Computed values

Q: What does DFT (PBEsol) give for tetragonal Pd4AgInSi in P4/mmm?
A: The net magnetic moment is 0.0 μB/atom.

Q: What does r2SCAN meta-GGA give for NiAuCrS3 in P3m1?
A: The net magnetic moment is 0.0 μB/atom.

Task: estimate the HSE06 hybrid DFT result for elpasolite K2NaAlH6.
Answer: net magnetic moment 0.0 μB/atom

Q: What does r²SCAN+D4 give for UO2Br2 in Cmmm?
A: The net magnetic moment is 0.0 μB/atom.

Q: What does r2SCAN meta-GGA give for triclinic NaNO in P-1?
A: The net magnetic moment is 0.0 μB/atom.

Task: estimate the r2SCAN meta-GGA result for NaRh2P2 in Amm2.
Answer: net magnetic moment 0.0 μB/atom

Task: estimate the r2SCAN meta-GGA result for tetragonal RbAuH2 in I4/mcm.
Answer: net magnetic moment 0.0 μB/atom

Task: estimate the r2SCAN meta-GGA result for triclinic CsSb(CO3)F2 in P-1.
Answer: net magnetic moment 0.0 μB/atom